First-principles data

[DFT-LDA] InBP2 [R3m], under biaxial strain of -2% in the (0001) plane: volume = 17.1 Å³ per atom
[PBEsol+U] Sr2ZrTiO6 [Fm-3m]: energy relative to the P4/mmm structure = -13.66 meV/atom
[rev-vdW-DF2] SnReSe4 [P2/m], at 1.5 GPa: magnetic moment = 0.00 μB per atom
[PET-MAD-S 1.6 (machine-learned potential)] Pb3HfF10 [Pmmm]: formation energy = -3.06 eV per atom